With PET-OMAD-S (machine-learned potential), we obtain for a (10-10) slab of Mg-Sc-In compound MgSc3In2 [No. 164] (slab thickness = 4.3 Å) an E_surf of 1.24 J/m^2. With r2SCAN, we obtain for a (100) film of Pt4Ni4Ga (about 8 Å thick (on the ordered crystal's own axes), with Au for the outermost Ni) a vacuum work function of 5.11 eV. Calculations on a Ta-for-Nb substitution (Ta_Nb) in Ti-Nb-Sn compound TiNb2Sn [No. 131] (1-in-16 replacement) with LDA (remark: doubtful: it includes the strain energy of another functional's geometry) yield a substitution energy of 0.23 eV. With r2SCAN, we obtain for a (100) slab of Ti-Zn-Al compound Ti2ZnAl3 [No. 65] (slab thickness = 5.8 Å) a vacuum work function of 4.13 eV. With r2SCAN-L, we obtain for a Sb-for-P substitution (Sb_P) (site 5 of 6) in AsNb3P3Ta [No. 8] (1-in-12 replacement) a density of states within about 0.4 eV of the Fermi energy of 0.262 states/eV per atom. Calculations on CaZnPtGe2 [I-4m2] with r2SCAN yield an a-axis length of 4.184 Å, a cell length c of 10.61 Å, a ρ_calc of 7.973 g cm⁻³, a mean nearest-neighbor separation of 2.641 Å and a minimum nearest-neighbour distance of 2.473 Å. Calculations on a (110) slab of Y-Pd-Ni-In compound YPdNiIn [No. 216] (slab thickness = 7.0 Å) with N12 yield a vacuum work function of 3.31 eV. Calculations on As substituting for Cu in Cu2ZnSnS4 [I-42m] (1 in 10) with HSE06 yield a calculated max. energy gap near EF of 1.017 eV and a calculated energy gap between occupied and unoccupied states of 1.017 eV. Calculations on MgSe2Te2Zn3 [No. 35] with r2SCAN-L yield a mean atomic volume of 26.6 A^3/atom. Calculations on neutral H at an interstitial site (H_i) in Ga2O7Si2 [No. 12] (33-site supercell, all Δμ = 0 relative to the elemental phases) with rev-vdW-DF2 (remark: doubtful: it includes the strain energy of another functional's geometry) yield a formation energy E_f of 1.76 eV. With PET-OMat-S (machine-learned potential), we obtain for a Si-for-C substitution (Si_C) in titanium aluminum carbide (Ti3AlC) [No. 63] (1-in-6 replacement) a substitution energy of 2.41 eV. Calculations on CdMgSeTe (010) [No. 9] (slab thickness = 4.4 Å) with r2SCAN yield an E_surf of 0.30 J/m^2.